formula; symmetry; system; functional; remark; volume [Å3/atom]
W1.5Ta0.5B; I4/mcm; random alloy; r²SCAN; The cell didn't keep the structure that is given, since the atoms of one kind of site moved 0.16 Å together, so its values are those of a distorted form; 12.6